Calculated properties

compound; space group; method; remark; calculated conduction band minimum relative to the small hole polaron level, with any spin-orbit correction to Eg [eV]
triclinic Zn₇Ge(SH)₈Cl₈; P1, no. 1; derived from HSE06, and from the study of self-trapping (r2SCAN, with the carrier's self-interaction removed), with any spin-orbit correction; -; 2.05
monoclinic Dy₁₀TiSi₉O₃₄; Cm, no. 8; derived from HSE06, and from the study of self-trapping (r2SCAN, with the carrier's self-interaction removed), with any spin-orbit correction; 4f levels left out; 1.32
monoclinic Zn₅GeF₁₂; C2/m, no. 12; derived from HSE06, and from the study of self-trapping (r2SCAN, with the carrier's self-interaction removed), with any spin-orbit correction; -; 1.59
monoclinic K₂C₂O₄·H₂O; C2/c, no. 15; derived from HSE06, and from the study of self-trapping (r2SCAN+rVV10, with the carrier's self-interaction removed), with any spin-orbit correction; -; 2.08
K6Si2H5S4F; P21; derived from HSE06, and from the study of self-trapping (r2SCAN, with the carrier's self-interaction removed), with any spin-orbit correction; -; 2.37
Rb2HfO3; Cmcm; derived from HSE06, and from the study of self-trapping (r2SCAN, with the carrier's self-interaction removed), with any spin-orbit correction; -; 2.69
triclinic K₁₂(AsO₅)(AsO₄)₃; P1, no. 1; derived from HSE06, and from the study of self-trapping (r2SCAN+rVV10, with the carrier's self-interaction removed), with any spin-orbit correction; -; 1.81
triclinic Sm(SeO₄)(OH); P-1, no. 2; derived from HSE06, and from the study of self-trapping (r2SCAN+rVV10, with the carrier's self-interaction removed), with any spin-orbit correction; 4f levels left out; 2.99
triclinic Rb₆SbTe₅O₁₁F₇; P-1, no. 2; derived from HSE06, and from the study of self-trapping (r2SCAN+rVV10, with the carrier's self-interaction removed), with any spin-orbit correction; -; 1.90
orthorhombic Ga₂SiO₅; Pnnm, no. 58; derived from HSE06, and from the study of self-trapping (r2SCAN, with the carrier's self-interaction removed), with any spin-orbit correction; -; 3.16
rhombohedral Mg₇HfSn₇GeF₄₈; R3, no. 146; derived from HSE06, and from the study of self-trapping (r2SCAN, with the carrier's self-interaction removed), with any spin-orbit correction; -; 1.61
monoclinic K₄CaSi₂S₆; C2, no. 5; derived from HSE06, and from the study of self-trapping (r2SCAN, with the carrier's self-interaction removed), with any spin-orbit correction; -; 2.99